{"compound": "F/Si(100) at a coverage of 13.5 atoms/nm² (starting from the clean p(2×2) buckled-dimer surface)", "system": "one impact of a neutral 50 eV Ar atom, incident along the normal, aimed at a point 0.1 Å from the middle of the widest gap between the top atoms, on a line that passes 1.44 Å from F 0.5 Å below the top and 0.89 Å from Si 3.5 Å below the top, slab at 0 K", "method": "r2SCAN molecular dynamics", "remark": "one trajectory, not a mean", "closest approach of the projectile to any F atom [Å]": 1.71, "closest approach of the projectile to any Si atom [Å]": 1.41, "greatest recoil energy of any of the slab's Si atoms [eV]": 28.55, "greatest recoil energy of any of the slab's F atoms [eV]": 3.38}